Simulation summary

At the rev-vdW-DF2 level, the $\mathrm{In_{Ag}}$ defect (site 1 of 2) in silver tetrathiophosphate (Ag$_3$PS$_4$) (space group Pmn2$_1$) (1 out of 12) (remark: doubtful: it includes the strain energy of another functional's geometry) shows a substitution energy of -0.10 eV.